Simulation summary

With r2SCAN + spin-orbit coupling, we obtain for hole-type charge carriers in AsPO4 in Pnma a Seebeck coefficient at 300 K and a carrier concentration of 1e+18 cm⁻³ of 748 μV/K, a Seebeck coefficient at 300 K and a carrier concentration of 1e+19 cm⁻³ of 549 μV/K, a Seebeck coefficient at 300 K and a carrier concentration of 1e+20 cm⁻³ of 353 μV/K and a Seebeck coefficient at 300 K and a carrier concentration of 1e+21 cm⁻³ of 171 μV/K.